Simulation summary

We ran Boltzmann equation in r²SCAN on tetragonal BeZnSn₂As₄ in I4̄, tetragonal and found that its share of the lattice thermal conductivity that is tunnelling between modes at 300 K by the Boltzmann equation in r2SCAN is 0.25 %, its ratio of the lattice thermal conductivity in r2SCAN at 300 K in the best direction to that in the worst is 1.2, its lattice thermal conductivity in r2SCAN at 300 K in the worst direction is 16.63 W/(m K), its mean width of the phonons, as a share of their frequency, in r2SCAN at 300 K is 0.4 % and its mean lattice thermal conductivity at 300 K by the Boltzmann equation in r2SCAN is 18.39 W/(m K).